First-principles data

The (100) surface of BaSrF4 (space group P4/nmm) (6.3 Å film) was studied in HSE06@PBE, where its ionization energy equals 7.92 eV.
A neutral Se vacancy in a sheet of Sb2Se2Te (35-atom cell) was studied in DFT-LDA, where its ionization energy equals 5.25 eV.
Within GGA-PBEsol, the (010) facet of ferroelectric sodium nitrite (film thickness 13.6 Å) is found to have an ionization energy of 6.19 eV.
A 2D slab of Ge2Sc2Se5 (space group P-3m1) (1-layer slab) was studied in DFT-LDA, where its ionization energy equals 6.06 eV.
Within GGA-PBEsol, the (010) surface of AuGaO3 (space group Cc) (12.5 Å film) is found to have an ionization energy of 6.33 eV.
Within HSEsol, the (11-20) facet of AsBr2Pb2Rb (space group P-6m2) (film thickness 8.6 Å) is found to have an ionization energy of 4.45 eV.
Within DFT-LDA, the (11-20) facet of ordered Ga0.5Al0.5N (space group P3m1) (film thickness 9.5 Å) is found to have an ionization energy of 6.14 eV.
Within GGA-PBEsol, the (11-20) facet of ordered MgS0.5Se0.5 (space group P3m1) (film thickness 10.4 Å) is found to have an ionization energy of 6.31 eV.
Within r²SCAN+D3(BJ), a sheet of ZrSn2S6 (space group C2/m) (2 layers) is found to have an ionization energy of 6.94 eV.
Within HSE, a 2D slab of S4SnZr (space group P2/m) (3-layer) is found to have an ionization energy of 7.18 eV.
A sheet of SnBi2Te4 was studied in GGA-PBE, where its ionization energy equals 5.16 eV.
The (110) facet of ordered Mg0.5Zn0.5O (space group P4/mmm) (film thickness 6.4 Å) was studied in GGA-PBE, where its ionization energy equals 4.57 eV.
The (0001) facet of tin dioxide (SnO2) (space group P3_121) (film thickness 6.3 Å) was studied in HSE06@PBE, where its ionization energy equals 9.11 eV. In experiments on SnO2 (P42/mnm), the ionisation energy is 7.9 eV (valence band maximum relative to vacuum).
Within RPBE, a (11-20)-oriented film of indium nitride (InN) (thickness ≈ 7 Å, Ga substituted for the outermost In) is found to have an ionization energy of 5.55 eV.
Within GGA-PBEsol, the (100) facet of barium metatantalate (BaTa2O6) (space group Pbam) (film thickness 6.1 Å) is found to have an ionization energy of 5.69 eV.
The (11-20) facet of ordered Sc0.5Ga0.5N (space group P3m1) (film thickness 8.4 Å) was studied in GGA-PBE, where its ionization energy equals 4.07 eV.
The (110) facet of CoScTe (space group F-43m) (film thickness 6.3 Å) was studied in GGA-PBEsol, where its ionization energy equals 3.23 eV.
Within r²SCAN+D3(BJ), the (001) facet of potassium hydride (KH) (space group Fm-3m) (film thickness 16.8 Å) is found to have an ionization energy of 4.03 eV.
Within SCAN, the (0001) surface of SiSn (space group P-6m2) (20.9 Å film, hydrogen-capped) is found to have an ionization energy of 4.49 eV.
The (100) facet of α-cristobalite-like carbon dioxide (film thickness 4.0 Å) was studied in DFT-LDA, where its ionization energy equals 8.27 eV.
The (100) facet of zinc monoarsenide (ZnAs) (space group Pbca) (film thickness 8.6 Å) was studied in GGA-PBE, where its ionization energy equals 5.02 eV.
The (110) facet of lutetium niobate (LuNbO4) (space group I4_1/amd) (film thickness 5.0 Å) was studied in r²SCAN, where its ionization energy equals 7.74 eV.
The (110) facet of sinoite (disilicon dinitride oxide) (film thickness 18.8 Å) was studied in PBE0@PBE, where its ionization energy equals 8.11 eV.
The (110) facet of ordered Hf0.5Zr0.5O2 (space group I4_1/a) (film thickness 7.1 Å) was studied in r²SCAN, where its ionization energy equals 6.08 eV.
Within DFT-LDA, the (11-20) facet of Ge2Si3Sn (space group P3m1) (8.1 Å thick hydrogen-passivated film) is found to have an ionization energy of 4.69 eV.
The (11-20) facet of ordered Mg0.5Cd0.5Se (space group R3m) (film thickness 4.3 Å) was studied in revPBE+D3(BJ), where its ionization energy equals 6.01 eV.
Within GGA-PBE, the (11-20) facet of ordered Ga0.5Al0.5As0.5Sb0.5 (space group P3m1) (film thickness 6.3 Å) is found to have an ionization energy of 5.07 eV.
A sheet of Sc2F3Br3 was studied in WC (remark: doubtful), where its ionization energy equals 6.22 eV.
A 2D slab of skippenite (Bi2Se2Te) (3-layer) was studied in PBE+D3(BJ), where its ionization energy equals 5.46 eV.
Within DFT-LDA, the (11-20) facet of CaGeSi (space group R3m) (film thickness 9.7 Å) is found to have an ionization energy of 3.43 eV.
The (110) facet of magnesium oxide (MgO) (film thickness 11.9 Å) was studied in r²SCAN, where its ionization energy equals 4.83 eV. In the lab, MgO (Fm-3m) shows an ionisation energy of 6.7 eV (MIES).
A sheet of PtS2 (space group P-3m1) (4 layers) was studied in PBE+D3(BJ), where its ionization energy equals 5.30 eV.